- H2AlCoO4 (space group Cm, monoclinic): HSE (remark: doubtful: it includes the strain energy of another functional's geometry) mixing energy relative to HCoO2 and HAlO2 in the Cmc21 structure -3.411 meV/atom